Simulation summary

When Ru-for-Ti substitutional defect at the coincidence heterointerface between C54 TiSi$_{2}$(001) and Ta-terminated WC-type TaN(0001) (solute coverage of one atom per 1.38 nm², surface unit cells matched 7:19, relative rotation 4.2°, -1.2% and -1.8% strain on TaN, a < b < c setting) is calculated with r2SCAN (remark: not checked against measurements; an idealized interface, with no sites tried inside the TaN; the host has moments that may be an artifact; the conductor would break within itself first), the energy of segregation to the TaN free surface created by fracture, from a substitutional site in bulk TiSi$_{2}$ (negative if exothermic) is 0.52 eV.